{"compound": "TiMnS4", "space_group": "#10", "method": "r2SCAN+rVV10", "quadrupole coupling size (Ti) [MHz]": 8.96, "highest NQR line (Ti) [MHz]": 1.92}